{"formula": "monoclinic Ca3P3N7", "sg": "P2/c", "xc": "r2SCAN shifted to the HSE06 gap", "E_onset (direct absorption, α = 1/μm) [eV]": 4.79, "calculated onset–gap separation (E_onset − E_gap) [eV]": 0.18, "E_onset (direct absorption, α = 10/μm) [eV]": 5.48, "coefficient of direct absorption for 589 nm light [per μm]": 0.00, "η_max of an ideal 0.5 μm thick solar cell (direct transitions only) [%]": 0.0}
{"formula": "trigonal TlPmGeCl6", "sg": "P-31c", "xc": "r2SCAN+rVV10 shifted to the HSE06 gap", "remark": "4f levels left out", "E_onset (direct absorption, α = 1/μm) [eV]": 4.66, "calculated onset–gap separation (E_onset − E_gap) [eV]": 0.21, "E_onset (direct absorption, α = 10/μm) [eV]": 4.77, "coefficient of direct absorption for 589 nm light [per μm]": 0.00, "η_max of an ideal 0.5 μm thick solar cell (direct transitions only) [%]": 0.0}
{"formula": "tetragonal BiPaO4", "sg": "I4_1/amd", "xc": "r2SCAN shifted to the HSE06 gap", "E_onset (direct absorption, α = 1/μm) [eV]": 3.70, "calculated onset–gap separation (E_onset − E_gap) [eV]": 0.25, "E_onset (direct absorption, α = 10/μm) [eV]": 3.97, "coefficient of direct absorption for 589 nm light [per μm]": 0.00, "η_max of an ideal 0.5 μm thick solar cell (direct transitions only) [%]": 0.5}
{"formula": "monoclinic ScCrCl6", "sg": "C2", "xc": "r2SCAN+U+rVV10 shifted to the HSE06 gap", "E_onset (direct absorption, α = 1/μm) [eV]": 4.17, "calculated onset–gap separation (E_onset − E_gap) [eV]": 0.16, "E_onset (direct absorption, α = 10/μm) [eV]": 4.32, "coefficient of direct absorption for 589 nm light [per μm]": 0.00, "η_max of an ideal 0.5 μm thick solar cell (direct transitions only) [%]": 0.0}